DFT results

At the rVV10 level, monoclinic Hf3Se4Te2 (space group C2/m, No. 12) shows a lowest optical phonon frequency at Γ (imaginary shown as negative) of 48.06 cm⁻¹.

At the PBEsol level, orthorhombic Sc2ZrNiAu2Al3 (space group Amm2, No. 38) shows a lowest optical phonon frequency at Γ (imaginary shown as negative) of 99.99 cm⁻¹.

At the rVV10 level, hexagonal YHBrI (space group P63mc, No. 186) shows a lowest optical phonon frequency at Γ (imaginary shown as negative) of 18.39 cm⁻¹.

According to PBEsol, La5YAs6 (space group C2/m) has a lowest optical phonon frequency at Γ (imaginary shown as negative) of 94.58 cm⁻¹.

According to PBEsol, orthorhombic PdNi2B (space group Cmcm, No. 63) has a lowest optical phonon frequency at Γ (imaginary shown as negative) of 120.7 cm⁻¹.

According to PBEsol, tetragonal NbAlC (space group P4/nmm, No. 129) has a lowest optical phonon frequency at Γ (imaginary shown as negative) of 123.8 cm⁻¹.

At the PBEsol level, Sc3CoAl3Sn2 (space group P-62m) shows a lowest optical phonon frequency at Γ (imaginary shown as negative) of 122.5 cm⁻¹.

At the r²SCAN level, tetragonal FeNi5 (space group P4/mmm, No. 123) shows a lowest optical phonon frequency at Γ (imaginary shown as negative) of 108.5 cm⁻¹.

According to PBEsol, tetragonal FeNi2 (space group I41/amd, No. 141) has a lowest optical phonon frequency at Γ (imaginary shown as negative) of 114.6 cm⁻¹.

According to PBEsol, tetragonal Zn7Al (space group I4/mmm, No. 139) has a lowest optical phonon frequency at Γ (imaginary shown as negative) of 69.60 cm⁻¹.

At the MACE-MPA-0 (machine-learned potential) level, trigonal TlCdCrCl6 (space group P312, No. 149) shows a lowest optical phonon frequency at Γ (imaginary shown as negative) of 14.91 cm⁻¹.

At the PET-OMat-S (machine-learned potential) level, tetragonal LaPdGeP (space group P4/nmm, No. 129) shows a lowest optical phonon frequency at Γ (imaginary shown as negative) of 61.94 cm⁻¹.

According to PET-OMat-S (machine-learned potential), orthorhombic MnAlSi (space group Pnma, No. 62) has a lowest optical phonon frequency at Γ (imaginary shown as negative) of 168.8 cm⁻¹.

At the PET-OMat-S (machine-learned potential) level, monoclinic SrPt2InSb (space group P21/m, No. 11) shows a lowest optical phonon frequency at Γ (imaginary shown as negative) of 30.98 cm⁻¹.

According to PET-MAD-S 1.6 (machine-learned potential), rhombohedral CaTaN2 (space group R-3m, No. 166) has a lowest optical phonon frequency at Γ (imaginary shown as negative) of 171.6 cm⁻¹.

According to PET-OMat-S (machine-learned potential), rhombohedral WSiC2 (space group R3m, No. 160) has a lowest optical phonon frequency at Γ (imaginary shown as negative) of 145.9 cm⁻¹.